Computed values

Ca12MgAg5 (space group Immm, orthorhombic) was studied in Meep, on r2SCAN, where its dense-line contrast of the mask equals 95.3 % and its reticle-induced offset in best focus between two pitches equals 16.3 nm.